{"compound": "bare tetragonal SrTiO3(001), SrO-ended", "system": "ordered monolayer of the amine C12H27N (R-NH2 → RNH2*, R = dodecyl), 4.95 molecules per nm², 3 per cell", "method": "rev-vdW-DF2", "remark": "this kind of calculation missed its lab check", "monolayer thickness (from the uncoated surface's top atom to the molecules', not counting H) [Å]": 15.2}
{"compound": "bare Ir(111)", "system": "ordered monolayer of the alkyne C10H18 (R-C≡CH → RCC* + ½ H2, R = octyl), 3.93 molecules per nm², 1 per cell", "method": "rev-vdW-DF2", "remark": "this kind of calculation missed its lab check", "monolayer thickness (from the uncoated surface's top atom to the molecules', not counting H) [Å]": 9.0}